Calculated properties

Ta2ZnS4 (space group P-3m1) by LDA+SOC (remark: doubtful) → mean density of states in a window of roughly ±0.2 eV centred on E_F 0.164 states/eV per atom
Al1 In3 P4 (space group P-43m, No. 215) by PBE+D3(BJ) (remark: doubtful: it includes the strain energy of another functional's geometry) → mixing enthalpy with respect to F-43m AlP and F-43m InP 8.969 meV atom⁻¹
diamond-cubic Ge (space group Fd-3m), (001) surface, 18.7 Å film, hydrogen-capped by DFT (PBEsol) → excess energy per unit surface area vs. the bulk and free H2 molecules 0.611 J/m2
Mg1 Sb2 Si1 (space group Pna2_1, No. 33) by HSE06@PBE → calculated energy gap 1.23 eV
NaCl-type zirconium monoarsenide, neutral vacant As site (Va_As), 32-atom cell by DFT (LDA) → average outward displacement of the defect's nearest neighbors 0.099 Å, maximum change in position of a host atom 0.099 Å
barium metatitanate (BaTiO3) (space group Pm, No. 6), neutral vacant O site (Va_O) (next to 1 Ti), 30-atom cell by DFT (PBEsol) → maximum change in position of a host atom 0.261 Å
Ge1 Hf1 Si3 Ti1 (space group C2, No. 5) by MACE-MPA-0 (machine-learned potential) → formation energy from the elements -0.45 eV atom⁻¹
Ge2 Hf1 Sn1 (11-20) (space group R3m, No. 160), 4.3 Å film by DFT (r2SCAN) (remark: doubtful: the cells may differ in a second way, such as a distortion that only some of them made, so their differences needn't come from the stated change) → mean density of states in a window of roughly ±0.2 eV centred on E_F 0.535 states/eV per atom
monoclinic hafnium(IV) oxide (001) (space group P2_1/c, No. 14), 10.3 Å film by HSE06@PBE → ionization potential 8.32 eV
GaAlAs2 (space group Cm), (010) surface, 10.0 Å film by HSE06@PBE → EA 3.69 eV
covellite copper(II) sulphide, neutral vacant Cu site (Va_Cu) (3-fold site), 36-atom cell by DFT (PBE) → average outward displacement of the defect's nearest neighbors -0.044 Å, maximum change in position of a host atom 0.065 Å
Co1 Cu1 Ge2 (space group Pmn2_1, No. 31), substitutional Pd impurity at the Co site (Pd_Co), 25% Pd by DFT (PBE) → mean density of states in a window of roughly ±0.4 eV centred on E_F 0.400 states/eV per atom
TiNbO4 (space group Cmmm) by DFT (PBEsol) → V/N 11.0 Å³/atom
O6 Pb1 Sr1 Ti1 Zr1 (space group P4mm, No. 99) by DFT (PBEsol) → V/N 13.2 Å³/atom
Ge6 Si1 Ta1 Ti4 (space group P2, No. 3) by LAK → V/N 16.3 Å³/atom
elemental rhodium (Rh), (311)-oriented surface, 6.8 Å film by r2SCAN+rVV10 → mean density of states in a window of roughly ±0.2 eV centred on E_F 1.563 states/eV per atom
wurtzite MgTe (space group P63mc), (11-20) surface, 9.1 Å film by DFT (PBEsol) → γ_surf 0.33 J/m2
S1 Se1 W1 (space group Cm, No. 8), isolated sheet, 2 layers by vdW-DF-cx (remark: doubtful) → EA 4.15 eV
Al1 As3 Ga1 In1 (space group Imm2, No. 44) by HSE06@PBE → calculated widest DOS gap near the Fermi level E_F 1.348 eV, calculated occupied-unoccupied gap 1.348 eV
C54 titanium disilicide (001), 8.5 Å film by PW91 (remark: doubtful: it includes the strain energy of another functional's geometry) → γ_surf 1.83 J/m2
Ge1 O4 Si1 (space group P2_1, No. 4), substitutional F impurity at the O site (F_O) (site 1 of 4), 1 in 16 by DFT (PBEsol) → a 5.018 Å, c lattice constant 7.363 Å, avg. dopant–NN distance (2 neighbors) 2.102 Å
GeSc2Se2Te2 (space group R3m), Br substituting for Se (3-fold site), 1 in 8 by rVV10 → ΔE_sub -0.32 eV
HfSTe (space group P3m1), sheet, 4 layers by PBE+D3(BJ) → cleaving energy 0.45 J/m2
Al1 Ga1 Sc1 Ta1 (110) (space group Pmm2, No. 25), 7.1 Å film by DFT (PBEsol) → work function φ 4.11 eV
S6 Sb8 Se5 Te1 (space group Pm, No. 6) by MACE-MPA-0+D3(BJ) (machine-learned potential) → formation energy from the elements -0.31 eV atom⁻¹
FeIr2Ni4Ge (space group Pmmm), Cu substituting for Ni, under -0.5% of biaxial strain in the (100) plane (on the ordered crystal's own axes), 25% Cu by r2SCAN+rVV10 → mean density of states in a window of roughly ±0.4 eV centred on E_F 0.596 states/eV per atom, spin polarization near the Fermi level -30.34 %, net spin magnetisation per cell 5.761 μ_B, largest atomic spin magnetic moment 3.228 μ_B
TiNi2Al3 (space group P-3m1), neutral Ni vacancy, 24-atom cell, from the pure elements by PET-OMat-S (machine-learned potential) → defect formation energy 1.36 eV
Co1 Ir1 (space group P4/nmm, No. 129) by DFT (PBE) → a 2.700 Å, c lattice constant 14.09 Å
Ge3 N8 Si3 (space group P-6, No. 174), substitutional Ga impurity at the Ge site (Ga_Ge), 1 in 6 by revPBE (remark: doubtful: the moment doesn't fit the electron count, so bands are partly filled on this k-mesh) → net spin magnetisation per cell 0.852 μ_B, largest atomic spin magnetic moment 0.231 μ_B
MnNiP (space group P-62m), neutral P-on-Mn antisite, 27-atom cell by DFT (PBE) → mean density of states in a window of roughly ±0.4 eV centred on E_F 0.655 states/eV per atom, spin polarization near the Fermi level -27.30 %, net spin magnetisation per cell 17.11 μ_B, largest atomic spin magnetic moment 2.254 μ_B
Ge1 O8 Si1 Sn2 (space group Imm2, No. 44) by DFT (LDA) (remark: doubtful: it includes the strain energy of another functional's geometry) → mixing enthalpy with respect to I41md SnGeO4 and I41md SnSiO4 2.356 meV atom⁻¹
Ge1 Pt2 Si1 Zr2 (11-20) (space group R3m, No. 160), 8.7 Å film by HSE06@PBE (remark: doubtful: the step to a band edge, which was taken from another method's bands, may not hold here) → EA 3.71 eV